Calculated properties

Q: What does r²SCAN+rVV10 give for CaSc<sub>2</sub>O<sub>4</sub> (100) (Pnma) covered by Sn (100) (I4<sub>1</sub>/amd)?
A: The shortest distance across the interface is 2.19 Å and the interface dipole potential is 1.45 eV.

Task: estimate the r²SCAN+rVV10 result for MgIn<sub>2</sub>S<sub>4</sub> (100) (Fd-3m) covered by V<sub>3</sub>Ge (100) (Pm-3n).
Answer: shortest distance across the interface 2.29 Å and interface dipole potential -1.32 eV

Q: What does r²SCAN+rVV10 give for P-3m1 Ta2C(0001) on Pnma BaSi2O5(100)?
A: The shortest distance across the interface is 3.54 Å and the interface dipole potential is 0.94 eV.

Task: estimate the r²SCAN+rVV10 result for CdGeAs<sub>2</sub> (101) (I-42d) covered by TaN (100) (Fm-3m).
Answer: shortest distance across the interface 2.55 Å and interface dipole potential -1.41 eV

Task: estimate the r²SCAN+rVV10 result for LaN (100) (Fm-3m) covered by Sb (0001) (R-3m).
Answer: shortest distance across the interface 2.15 Å and interface dipole potential 1.62 eV

Q: What does r²SCAN+rVV10 give for KO (111) (Cmce) covered by NbAs<sub>2</sub> (001) (C2/m)?
A: The shortest distance across the interface is 1.92 Å and the interface dipole potential is 2.70 eV.

Task: estimate the r²SCAN+rVV10 result for Bi<sub>2</sub>O<sub>2</sub>Se (103) (I4/mmm) covered by YSi<sub>2</sub> (10-10) (P6/mmm).
Answer: shortest distance across the interface 1.65 Å and interface dipole potential 0.06 eV

Q: What does r²SCAN+rVV10 give for In<sub>2</sub>Si<sub>2</sub>O<sub>7</sub> (010) (C2/m) covered by Cu<sub>2</sub>GeTe<sub>3</sub> (101) (Imm2)?
A: The shortest distance across the interface is 1.79 Å and the interface dipole potential is 0.02 eV.

Q: What does r²SCAN+rVV10 give for YTaO<sub>4</sub> (11-1) (P2/c) covered by Ni (100) (Fm-3m)?
A: The shortest distance across the interface is 1.93 Å and the interface dipole potential is 0.82 eV.

Task: estimate the r²SCAN+rVV10 result for GaN (110) (F-43m) covered by YbIn (110) (Pm-3m).
Answer: shortest distance across the interface 2.23 Å and interface dipole potential -0.82 eV

Task: estimate the r²SCAN+rVV10 result for SnSe<sub>2</sub> (0001) (P-3m1) covered by C (111) (Fd-3m).
Answer: shortest distance across the interface 2.05 Å

Task: estimate the r²SCAN+rVV10 result for C2/c Bi2Se3O10(110) on C2/c CaAl4O7(11-1).
Answer: shortest distance across the interface 1.83 Å

Q: What does r²SCAN+rVV10 give for GaSb (110) (F-43m) covered by HfB<sub>2</sub> (10-11) (P6/mmm)?
A: The shortest distance across the interface is 2.10 Å and the interface dipole potential is 0.06 eV.

Q: What does r²SCAN+rVV10 give for SiO<sub>2</sub> (001) (I-42d) covered by Mo<sub>5</sub>Si<sub>3</sub> (100) (I4/mcm)?
A: The shortest distance across the interface is 1.91 Å.

Q: What does r²SCAN+rVV10 give for BiInO<sub>3</sub> (100) (Pna2<sub>1</sub>) covered by CrB<sub>4</sub> (100) (Pnnm)?
A: The shortest distance across the interface is 1.95 Å and the interface dipole potential is -0.10 eV.

Q: What does r²SCAN+rVV10 give for AlGa<sub>3</sub>N<sub>4</sub> (010) (Cm) [wurtzite (11-20)] covered by ScB<sub>12</sub> (100) (Fm-3m)?
A: The shortest distance across the interface is 1.48 Å and the interface dipole potential is 0.65 eV.

Task: estimate the r²SCAN+rVV10 result for ScAlN<sub>2</sub> (110) (Pmc2<sub>1</sub>) [wurtzite (10-10)] covered by Pt (110) (Fm-3m).
Answer: shortest distance across the interface 2.08 Å and interface dipole potential 1.82 eV

Q: What does r²SCAN+rVV10 give for BaHfN<sub>2</sub> (001) (P4/nmm) covered by HoRh (111) (Pm-3m)?
A: The shortest distance across the interface is 2.05 Å and the interface dipole potential is 3.00 eV.

Q: What does r²SCAN+rVV10 give for Gd<sub>2</sub>O<sub>3</sub> (110) (Ia-3) covered by W (110) (Im-3m)?
A: The shortest distance across the interface is 1.85 Å and the interface dipole potential is 2.93 eV.

Q: What does r²SCAN+rVV10 give for Si (111) (Fd-3m) covered by Ti<sub>3</sub>InN (111) (Pm-3m)?
A: The shortest distance across the interface is 2.50 Å.

Task: estimate the r²SCAN+rVV10 result for Pmn21 TaIrTe4(001) on P-4m2 AlGaAs2(100) [zincblende (110)].
Answer: shortest distance across the interface 3.26 Å and interface dipole potential -0.15 eV

Q: What does r²SCAN+rVV10 give for P-31m Ta2N(10-10) on Pbca HfO2(010)?
A: The shortest distance across the interface is 2.09 Å and the interface dipole potential is -0.30 eV.

Task: estimate the r²SCAN+rVV10 result for SrZrN<sub>2</sub> (10-14) (R-3m) covered by Ho (10-11) (P6<sub>3</sub>/mmc).
Answer: shortest distance across the interface 2.21 Å and interface dipole potential 1.19 eV

Q: What does r²SCAN+rVV10 give for Mg<sub>4</sub>Nb<sub>2</sub>O<sub>9</sub> (0001) (P-3c1) covered by ThN (100) (Fm-3m)?
A: The shortest distance across the interface is 2.17 Å and the interface dipole potential is 0.15 eV.